HSE06//r2SCAN+rVV10 predicts that a single Cr adatom on bare AlN(10-10) (remark: the same calculation in r2SCAN+rVV10 missed its lab check on barriers; assumes that the spin changes freely along the path) has a hopping diffusion barrier in the easiest direction of 0.307 eV and a hopping diffusion barrier in the second easiest direction of 1.019 eV.
LAK on r2SCAN geometries gives an O atom (bonded to 3 In and 1 Zn; 3.38 Å from the defect) at interstitial H (charge -1; as a hydroxyl; nearest metals In at 2.6 Å, In at 2.7 Å, In at 2.7 Å, In at 2.7 Å and In at 2.7 Å) in a-In–Ga–Zn–O with cation ratio In:Ga:Zn = 4:1:1 (remark: such values missed their lab check; a learned potential made the glass; the structure isn't a minimum in HSE06; it may ionize in a larger cell; metals trap two of the electrons, and in HSE06 such forms are almost never as stable as charge +1) a quadrupole coupling C_Q of ¹⁷O of -3.29 MHz.
HISS predicts that F on O's site next to a vacancy of In in bixbyite In2O3 [Ia-3] (on the In site with 6 O neighbours at a mean 2.19 Å, net spin 2 μB at charge +2 and 1 μB at charge +1) (remark: the same atoms are lower as another defect; such barriers missed their lab check, and real ones can be far lower) has a classical capture barrier from the configuration-coordinate curves (electron capture at charge +2) of 0.27 eV and a Marcus capture barrier (electron capture at charge +2) of 0.29 eV.
r2SCAN+rVV10 gives a freestanding rutile-type TiO$_{2}$ (P42/mnm) nanosheet with (101) faces and a thickness of 2 cation layers (bare) (remark: not checked against measurements; it may have no barrier to the lower form; only metastable) an energy above the lowest structure found for this film of 109 meV per cation.
DFT-r2SCAN predicts that a Zn atom (bonded to 4 O; to 5 O without the defect; 3.80 Å from the defect) at interstitial H (charge -1; as a hydroxyl; nearest metals Zn at 2.4 Å, Zn at 2.4 Å, In at 2.6 Å, In at 2.7 Å and Zn at 2.7 Å) in amorphous oxide of In and Zn in the atomic ratio 1:2 (remark: not checked against measurements; a learned potential made the glass; it may ionize in a larger cell; metals trap two of the electrons, and in HSE06 such forms are almost never as stable as charge +1; includes a lasting rearrangement of the glass; without the cell's charged background, about 0.2 eV higher per unit of positive charge; with the core hole its sign may differ) has an initial-state Zn 1s binding-energy shift (relative to its element's mean in the defect-free film) of 0.52 eV and an initial-state Zn 1s binding-energy shift (relative to the same atom without the defect) of 0.77 eV.
LAK + Landauer transport gives Cl at the Σ7 (0001) twist grain boundary in hcp Ru (substituting for Ru, 2.26 solute atoms per nm²) (remark: the same calculation in r2SCAN missed its lab check on pure metals' clean boundaries; the solute changed the boundary's structure; may not be converged) a specific resistance added to the clean boundary's of 0.034 fΩ m², a specific resistance of 0.667 fΩ m², a mean electron reflection probability of 53.0 % and a Landauer conductance per area of 0.7955 ×10¹⁵ S/m².
harmonic transition-state theory on RPBE//rev-vdW-DF2 gives the reaction Si2H6* → SiH3SiH2* + H* on Si-terminated NbSi2(10-12) precovered with 3.9 N(CH3)2 per nm² (1.53 nm² cell) (remark: the layer rearranges into a higher form than its reference, and a lower one may exist) a log10 of the reaction probability per collision from the gas (300 °C, if the layer doesn't block it) of -12.9.
rev-vdW-DF2//r2SCAN+rVV10 predicts that the reaction H2O(g) → O(surface) + H2(g) on C54-TiSi$_{2}$(001), restructured from the clean surface, after adsorbing 23.0 O per nm² (1.57 nm² cell) (remark: not checked against measurements; a rebuilt layer, which a real surface needn't reach) has a mean reaction energy (from zero up to this coverage) of -1.74 eV.
rev-vdW-DF2//r2SCAN+rVV10 predicts that the removal of one surface atom as Ag(g) on initially bare Ag(100), after adsorbing 3.0 O per nm² (1.33 nm² cell) (remark: not checked against measurements; an upper bound) has a removal energy (at the easiest site found, with any ligands taken from the surface) of 3.24 eV.
r2SCAN with semicore states gives a Ga atom (bonded to 5 O at 1.84 to 1.99 Å) in amorphous oxide of In and Ga in the atomic ratio 1:5 (defect-free, quenched sample 7) (remark: such values missed their lab check; a learned potential made the glass) a quadrupole coupling C_Q of ⁷¹Ga of -11.9 MHz.
r2SCAN molecular dynamics gives one impact of a neutral 15 eV Ar atom on reconstructed a-SiO$_{2}$ surface with F (incident along the normal, aimed at a point 0.1 Å from the highest atom, which is F, on a line that passes 0.10 Å from F 0.8 Å above the top and 1.02 Å from Si 0.4 Å below the top, slab at 0 K, at the moment of the greatest force on the projectile) (remark: the total energy wasn't well conserved; one trajectory, not a mean; a learned potential made the glass) a kinetic energy of the projectile of 5.92 eV.
rev-vdW-DF2 on r2SCAN+rVV10 geometries gives the reaction Si-O + NH3 → Si-NH2 + H-O of one molecule with one Si-O bond in CaMgSi$_{2}$O$_{6}$ with an amorphous structure (at one 1.68 Å bond picked as typical, with the attacked Si bonded to 4 O, and the leaving O to 2 Si and 1 Mg at angles of 96° and 126° to the bond) (remark: the same calculation in r2SCAN+rVV10 missed its lab check on reaction energies; a learned potential made the glass; other bonds change too; the search is unsure in glasses with a metal; includes a lasting rearrangement of the glass) a reaction energy (from the free gas and the empty glass, negative if favourable) of 1.20 eV.